Computed values

At the r²SCAN+rVV10 level, SbSe4Sr6 (#63) shows a saturation magnetisation μ_0M_s of 0.032 T. At the r²SCAN+U level, ludwigite-type BFe2MgO5 shows a cell volume per atom of 10 A^3/atom. According to r2SCAN, TaNb2Pd (P4mm) has a N(EF) including spin-orbit coupling of 0.99 per eV per atom. According to r2SCAN, AsLi6P (#187) has a heat of formation of -0.8 eV per atom. At the r2SCAN level, GdTl (#123) shows a d ln μ/d ln V of the magnetic moment μ of 0.07 and a bulk modulus B of 56.4 GPa. At the r2SCAN level, Co2InZr2 (#65) shows a C44 of 60.8 GPa, a C55 of 63.0 GPa and a C66 of 79.4 GPa. At the r2SCAN level, Y3Pd3In2Sn (Amm2) shows a 4d orbital population per Y atom (occupied states) of 2.0, an Y 4d-band center vs. EF (occupied states) of -2.27 eV, a 4d orbital population per Pd atom (occupied states) of 9.3, a Pd 4d-band center vs. EF (occupied states) of -3.38 eV, a 5s orbital population per In atom (occupied states) of 1.1 and an In 5s-band center vs. EF (occupied states) of -5.82 eV. According to r2SCAN, BiMoO8Sc2 (#65) has an optical dielectric constant (real part, 633 nm) of 5.8 and an imaginary permittivity ε″ at 633 nm of 1.1. According to r2SCAN, CrCo6Al5 (Cmmm) has a heat of formation of -0.4 eV per atom. According to r2SCAN, orthorhombic P2W has a C11 of 340 GPa, a C12 of 103 GPa, a C13 of 116 GPa, a C22 of 443 GPa, a C23 of 113 GPa and a C33 of 344 GPa. According to r2SCAN, As2Ba2O2Zn3 (#139) has an energy separation between the two highest valence bands of 0.00 eV. According to r²SCAN+U, Mn5O12Si3 (#88) has a Bader partial charge averaged over Mn sites of 1.72 e, a Bader partial charge averaged over Si sites of 3.30 e and a Bader partial charge averaged over O sites of -1.54 e. According to r2SCAN, Ga2Pt9Ti (#123) has a Ti 3d partial density of states at the Fermi level per eV per Ti atom of 0.20, a Pt 5d partial density of states at the Fermi level per eV per Pt atom of 0.68, a Ga 4s partial density of states at the Fermi level per eV per Ga atom of 0.045 and a Ga 4p partial density of states at the Fermi level per eV per Ga atom of 0.10. At the r²SCAN+rVV10 level, AgBr5HgRb (#15) shows a Bader partial charge averaged over Rb sites of 0.86 e, a Bader partial charge averaged over Ag sites of 0.66 e, a Bader partial charge averaged over Hg sites of 0.70 e and a Bader partial charge averaged over Br sites of -0.44 e. According to r2SCAN, AuCuGaTi (#216) has an unscreened Drude ħω_p of 4.26 eV, a ħω of the lowest plasmon of 13.73 eV, a solar absorptance at zero transmittance of 48 %, a visible light transmittance of a 10 nm film of 33 % and a ⟨ε2^inter⟩ (800–2500 nm) of 27. At the r²SCAN with spin–orbit coupling level, Cl4NbOTl (#61) shows a r2SCAN+SOC band gap of 2.27 eV. At the r2SCAN level, Ga3In6Zn (#14) shows a ρλ product along the least favorable axis of 17.1 ×10⁻¹⁶ Ω m². According to r²SCAN+rVV10, C24H34O6 (#5) has a heat of formation of -0.2 eV per atom. At the r²SCAN+rVV10 shifted to the HSE06 gap level, Br6InLiRb2 (#225) shows a n(0) of 1.84, a high-frequency dielectric constant of 3.39, a real part of the complex refractive index at 589 nm of 1.89, a reciprocal dispersive power of 21, a direct absorption edge (α = 1 μm⁻¹) of 3.35 eV and a theoretical offset of the absorption onset above the band gap of 0.49 eV. According to r2SCAN, AlAuCaGa (#12) has a C46 of -0.1 GPa. According to r2SCAN, LaRhY (#14) has a C46 of 1.1 GPa. According to r2SCAN, BO8Si3Tl (#2) has an effective electron mass at 5° to the a direction of 0.83 m_e, an electron effective mass me* (14° off the b-axis) of 5.9 m_e and an electron effective mass at 6° from the normal to the ab plane of 20 m_e. At the r2SCAN level, the 99Ru Mössbauer spectrum of Sr6Co2RuO12 (C2/m) shows an isomeric shift of ruthenium referred to Ru metal of 0.04 mm/s, a nuclear quadrupole coupling constant of ruthenium of 0.03 mm/s, a Vzz at the Ru nucleus of 0.39 ×10²¹ V/m² and a quadrupole asymmetry parameter for ruthenium of 0.45. At the r2SCAN level, Pd5PtSc4 (#12) shows a cell volume per atom of 17 A^3/atom. At the r²SCAN+U+rVV10 level, AgI4MnNa (#82) shows a CBM effective mass of 0.30 m_e. At the r²SCAN+rVV10 level, Sr4Ir (Cmce) shows a d ln μ/d ln V of the magnetic moment μ of 2.10 and a bulk modulus B of 16.6 GPa. According to r2SCAN, IKMoO6 (#14) has a 3p orbital population per K atom (occupied states) of 6.0, an occupied K 3p band center relative to the valence band maximum of -10.63 eV, a 4d orbital population per Mo atom (occupied states) of 3.4, an occupied Mo 4d band center relative to the valence band maximum of -3.75 eV, a 5p orbital population per I atom (occupied states) of 2.2 and an occupied I 5p band center relative to the valence band maximum of -4.69 eV. At the r²SCAN+U level, FeKO4Pd (#10) shows an average Bader volume of K of 18.8 Å³, an average Bader volume of Fe of 7.9 Å³, an average Bader volume of Pd of 11.3 Å³ and an average Bader volume of O of 13.9 Å³. At the r²SCAN+rVV10 level, C8H8HoNO9 (P-1) (remark: 4f levels left out) shows a theoretical smallest valence-to-conduction band separation at the same k-point of 2.99 eV. At the r²SCAN+rVV10 level, KAgSn2I6 (R3) shows a cell volume per atom of 40 A^3/atom. According to r2SCAN, BaO3Sn2 (#34) has a Sn–O nearest-neighbor distance of 2.02 angstrom and a Ba–O nearest-neighbor distance of 2.59 angstrom. At the r2SCAN level, Y3Ir2In4 (P-6) shows a CIELAB lightness L* of 77, a CIELAB a* (+ red, − green) of 0.00, a b* coordinate in CIELAB colour space of 1 and a chroma C* of 2.